Formula  Symmetry  Theory  Remark  Highest Γ-point phonon frequency [cm⁻¹]
GeBiGaSe4  I-4m2  PET-MAD-S 1.6 (machine-learned potential)  without LO-TO splitting  174